{"compound": "amorphous Al2O3 bearing 7.2 fluorine atoms per square nanometer", "system": "surface O atom (bonded to 3 Al; 2.4 Å below the adsorbate-free surface's top heavy atom) beside intact adsorbed MgCp2, at a coverage of 0.90/nm²", "method": "r²SCAN+rVV10", "remark": "one small patch, and a learned potential made the glass; the surface is metastable, as it has a lower form; partly dissociated, with a bond stretched by over 18%; a bond of the surface opens", "minimum bond distance r_min(O–Al) [angstrom]": 1.75, "longest O–Al bond [angstrom]": 2.00}